First-principles data

artroeite (PbAl(OH)2F3) by HSE -> calculated energy band gap 5.9 eV
RbCu3P (space group P4/nmm) by r²SCAN+rVV10 -> calculated energy band gap 0.0 eV
MgTa2O3N2 (space group C2/m) by HSE -> calculated energy band gap 2.8 eV
RbIBrCl (space group Pnma) by HSE -> calculated energy band gap 3.2 eV